Calculated properties

According to PBEsol, La3Bi7(100) in Cmmm (thickness t = 9.7 Å) has a work function of 3.98 eV.
According to PBEsol, La3Pt3P2(010) in Cmcm (thickness t = 11.0 Å) has a work function of 3.30 eV.